Simulation summary

r²SCAN+rVV10 predicts that a free-standing (101)-cut membrane of rutile-structured TiO2 (P42/mnm) comprising 6 cationic layers (2×1 cell, with 2 × (O replaced by 2 F) on each face per 50 Å² cell) (remark: not checked against measurements) has a mean bond length in cation layer 1 (counted from the surface, mean of both faces) of 1.878 Å, a mean bond length in cation layer 2 (counted from the surface, mean of both faces) of 1.944 Å and a mean bond length in cation layer 3 (counted from the surface, mean of both faces) of 1.953 Å.

r²SCAN+rVV10 predicts that a free-standing (001) film of 6 cation layers cut from polar orthorhombic (Pca21) ZrO2 (polar axis c, with 1 × (NH2⁻ added on the positive face and H⁺ added on the negative face) per 27 Å² cell) (remark: not checked against measurements) has a mean bond length in cation layer 1 (counted from the polarization's positive face) of 2.094 Å, a mean bond length in cation layer 2 (counted from the polarization's positive face) of 2.154 Å, a mean bond length in cation layer 3 (counted from the polarization's positive face) of 2.149 Å, a mean bond length in cation layer 4 (counted from the polarization's positive face) of 2.150 Å, a mean bond length in cation layer 5 (counted from the polarization's positive face) of 2.148 Å and a mean bond length in cation layer 6 (counted from the polarization's positive face) of 2.110 Å.

r²SCAN+rVV10 gives a free-standing (-111) slab of monoclinic (P21/c) HfO2 with 5 cation layers (under -3% biaxial strain, clean surfaces) (remark: not checked against measurements) a mean bond length in cation layer 1 (counted from the surface, mean of both faces) of 2.089 Å, a mean bond length in cation layer 2 (counted from the surface, mean of both faces) of 2.102 Å and a mean bond length in cation layer 3 (counted from the surface, mean of both faces) of 2.101 Å.

r²SCAN+rVV10 gives a free-standing (-111) slab of monoclinic (P21/c) Hf0.5Zr0.5O2 with 5 cation layers (strained -1.5% along both in-plane axes, Hf and Zr on alternating atomic planes, nothing adsorbed) (remark: not checked against measurements) a mean bond length in cation layer 1 (counted from the face with the higher vacuum level) of 2.104 Å, a mean bond length in cation layer 2 (counted from the face with the higher vacuum level) of 2.123 Å, a mean bond length in cation layer 3 (counted from the face with the higher vacuum level) of 2.123 Å, a mean bond length in cation layer 4 (counted from the face with the higher vacuum level) of 2.123 Å and a mean bond length in cation layer 5 (counted from the face with the higher vacuum level) of 2.102 Å.

r²SCAN+rVV10 predicts that a free-standing (110) film of 5 cation layers cut from rock salt (Fm-3m) GaN (bare) (remark: not checked against measurements; it may have no barrier to the lower form; only metastable) has a mean bond length in cation layer 1 (counted from the surface, mean of both faces) of 2.065 Å, a mean bond length in cation layer 2 (counted from the surface, mean of both faces) of 2.073 Å and a mean bond length in cation layer 3 (counted from the surface, mean of both faces) of 2.125 Å.

r²SCAN+rVV10 predicts that a free-standing (0001) film of 4 cation layers cut from wurtzite (P63mc) AlN (2×2 cell, with 3 × (OH⁻ added on the positive face and H⁺ added on the negative face) per 33 Å² cell) (remark: not checked against measurements) has a mean bond length in cation layer 1 (counted from the polarization's positive face) of 1.967 Å, a mean bond length in cation layer 2 (counted from the polarization's positive face) of 1.867 Å, a mean bond length in cation layer 3 (counted from the polarization's positive face) of 1.891 Å and a mean bond length in cation layer 4 (counted from the polarization's positive face) of 1.876 Å.

r²SCAN+rVV10 predicts that a free-standing α-Al2O3(11-20) slab (corundum, R-3c) with 6 cation layers (top and bottom surfaces each with 4 HF added per 36 Å², Miller indices of the 4.8 × 4.8 × 13.0 Å cell) (remark: not checked against measurements) has a mean bond length in cation layer 1 (counted from the surface, mean of both faces) of 1.858 Å, a mean bond length in cation layer 2 (counted from the surface, mean of both faces) of 1.898 Å and a mean bond length in cation layer 3 (counted from the surface, mean of both faces) of 1.898 Å.

r²SCAN+rVV10 gives the 11-cation-layer free-standing (11-20) slab of hexagonal wurtzite ZnO (P63mc) (before adsorption) (remark: not checked against measurements) a mean bond length in cation layer 1 (counted from the surface, mean of both faces) of 1.890 Å, a mean bond length in cation layer 2 (counted from the surface, mean of both faces) of 1.967 Å, a mean bond length in cation layer 3 (counted from the surface, mean of both faces) of 1.972 Å, a mean bond length in cation layer 4 (counted from the surface, mean of both faces) of 1.970 Å, a mean bond length in cation layer 5 (counted from the surface, mean of both faces) of 1.969 Å and a mean bond length in cation layer 6 (counted from the surface, mean of both faces) of 1.970 Å.

r²SCAN+rVV10 predicts that a free-standing (0001) film of 4 cation layers cut from hexagonal (P-3m1) La2O3 (indexed on a 3.9 × 3.9 × 6.1 Å cell, at +2% biaxial strain, bare) (remark: not checked against measurements) has a mean bond length in cation layer 1 (counted from the surface, mean of both faces) of 2.472 Å and a mean bond length in cation layer 2 (counted from the surface, mean of both faces) of 2.472 Å.

r²SCAN+rVV10 predicts that a free-standing (100)-cut membrane of rutile-structured SnO2 (P42/mnm) comprising 3 cationic layers (before adsorption) (remark: not checked against measurements) has a mean bond length in cation layer 1 (counted from the surface, mean of both faces) of 2.047 Å and a mean bond length in cation layer 2 (counted from the surface, mean of both faces) of 2.061 Å.

r²SCAN+rVV10 predicts that the 8-cation-layer free-standing (100) slab of NaCl-type MgO (Fm-3m) (2×2 cell, with 1 × (3 O replaced by 2 N) on each face per 35 Å² cell) (remark: not checked against measurements) has a mean bond length in cation layer 1 (counted from the surface, mean of both faces) of 2.058 Å, a mean bond length in cation layer 2 (counted from the surface, mean of both faces) of 2.098 Å, a mean bond length in cation layer 3 (counted from the surface, mean of both faces) of 2.097 Å and a mean bond length in cation layer 4 (counted from the surface, mean of both faces) of 2.093 Å.